Computed values

We ran PBEsol, with independent particles on L11 CuNi (space group #166) (gap: HSE06, wavelength: 248, period: 100, width: 30, height: 150) and found that its optical constant n of the film at a wavelength of 248 nm is 1.98 and its imaginary refractive index k of the film at 248 nm is 1.42.

We ran DFT (r2SCAN) on NiAs-type SnIr and found that its modulus of rigidity (G) is 63 GPa and its Young's modulus (Y) is 169 GPa.

When GaBe2AgSe4(102) surface (space group #121) is calculated with DFT (r2SCAN), the surface energy σ is 0.36 J/m2.

We ran G0W0@r²SCAN on Nb2NiAs (space group P21/m) and found that its τ_e at 2 eV (G₀W₀) is 7.2 fs, its inelastic mean free path (IMFP) of 2 eV electrons from G₀W₀ is 1.7 nm, its inelastic mean free path (IMFP) of 5 eV electrons from G₀W₀ is 0.6 nm, its inelastic lifetime τ of 2 eV holes in the G0W0 approximation is 5.2 fs and its G0W0 hole inelastic mean free path at 2 eV is 0.9 nm.

We ran DFT-PBEsol on Tl3CdSr4 (space group #139) and found that its bulk modulus B_0 is 30 GPa.

When BiAgPd3(10-2) surface (space group #11) is calculated with r²SCAN+rVV10, the surface energy σ is 1.36 J/m2.

We ran r²SCAN+rVV10, Reuss's bound at 300 K on GaNaTe2 (space group #140) and found that its r2SCAN+rVV10 bulk modulus (Reuss average) at 300 K is 23.2 GPa.

We ran hybrid DFT (HSE06) on YCuOSe (space group P4/nmm) and found that its formation energy from the elements is -2.16 eV/atom.

When Al2Cu3Pd4(105) surface (space group #139) is calculated with DFT (r2SCAN), the workfunction is 4.66 eV.

We ran r²SCAN+rVV10 on the (11-24) surface of CaPtP (space group P63/mmc) and found that its surface energy σ is 1.23 J/m2.

When FeMg6O8 (space group #225) is calculated with r²SCAN+U, the highest magnetic moment on any atom is 1.89 Bohr magnetons, the μ_0M is 0.00 T and the FM stabilisation energy against the most favourable competing order is -1 meV per magnetic atom.

When InMgF5(10-2) surface (space group #15) is calculated with DFT (r2SCAN), the surface energy σ is 0.22 J/m2.

We ran G0W0 with spin-orbit coupling on Ti2PbCaO6 (space group #26) and found that its computed E_g is 3.79 eV.

We ran DFT (r2SCAN) on AlGaZnTe4 (space group #82) and found that its volumetric mass density is 5.16 g/cm³, its decomposition energy ΔE_d (compound minus competing phases) is 1 meV atom⁻¹ and its cohesive energy is 2.95 eV/atom.

We ran Ziman's formula (on r²SCAN's electron-phonon coupling, with PBEsol's spin-orbit correction) on VTaC (space group #156) and found that its r2SCAN phonon-limited temperature coefficient of resistivity α at 300 K with any correction for spin-orbit coupling is 0.424 % per K.

When rock-salt thorium monocarbide (space group #225) is calculated with DFT (r2SCAN), the r2SCAN electron-phonon resistivity at 300 K in the lowest-resistivity direction is 52.73 μΩ·cm.

We ran r²SCAN+rVV10 on Y2NaTe3 (space group #71) and found that its modulus of rigidity (G) is 29 GPa and its Young's modulus (Y) is 73 GPa.

When AlNi3Li2O6 (space group #5) is calculated with r²SCAN+U, with HSE06's ε∞, the static dielectric constant κ is 13.1.

When TlZr3S (space group #221) is calculated with DFT (r2SCAN), the magnetic moment is 0.00 μ_B/atom.

When MoBa3O6 (space group #148) is calculated with hybrid DFT (HSE06), the computed minimum vertical gap between the valence and conduction bands is 3.78 eV and the bandgap calculated with spin–orbit coupling (SOC) is 3.76 eV.

When Sn3In2Sb2 (space group #58) is calculated with r²SCAN+rVV10, the volume is 27.8 Å³ per atom.

When CaSi7N10 (space group Pc) is calculated with r²SCAN+rVV10, the volume is 11.8 Å³ per atom.

We ran r²SCAN+rVV10 on Zn2Ti3O (space group #213) and found that its volumetric mass density is 6.17 g/cm³, its decomposition energy ΔE_d (compound minus competing phases) is -8 meV atom⁻¹, its cohesive energy is 4.67 eV/atom and its DOS at E_F is 0.70 per eV per atom.

When RhTl3F6 (space group #225) is calculated with the Bethe-Salpeter equation for an X-ray absorption spectrum (on r²SCAN's bands), the BSE-calculated cross-section σ at the first peak of the fluorine K-edge NEXAFS spectrum is 1.35 Mb.

When one-third collapsed orthorhombic Ni2SrP2 is calculated with DFT (r2SCAN), the volume is 16.3 Å³ per atom.

When AlMn4V3(001) surface (space group #47) is calculated with r²SCAN+rVV10, the surface energy σ is 2.25 J/m2.

When Ca3ZnAl (space group Cmcm) is calculated with DFT (r2SCAN), the width of the hyperbolic energy window is 0.00 eV, the CIE 1976 a,b chroma is 11, the CIE L* is 80, the CIELAB a* is 6, the b* value is 9 and the lowest principal plasma energy is 3.78 eV.

When WIn6O12 (space group #148) is calculated with hybrid DFT (HSE06), the static dielectric constant κ is 41.0.

When SrGeTeO6 (space group #149) (temperature: 300) is calculated with DFT (r2SCAN), the c-axis κ_lat at 300 K from first-principles Boltzmann transport (r²SCAN) is 5.82 W/m-K.

When HfSiO4 (space group I41/amd) is calculated with r²SCAN+rVV10, the magnetic moment is 0.00 μ_B/atom.

We ran DFT (r2SCAN) on Ga2NiLu (space group #63) and found that its magnetic moment is 0.00 μ_B/atom.

We ran DFT (r2SCAN) on Ni2Hf2P3 (space group #12) and found that its plasma frequency anisotropy ω_p,mid/ω_p,max along the principal axes is 0.99, its α_sol (flat surface) is 47 %, its light transmittance τ_v of a layer of thickness 10 nm under daylight illumination is 29 %, its plasmonic figure of merit −ε′/ε″ at 633 nm is 0.00, its power reflection coefficient at 633 nm is 48 % and its variation of reflectance R with polarisation at 633 nm is 5 points.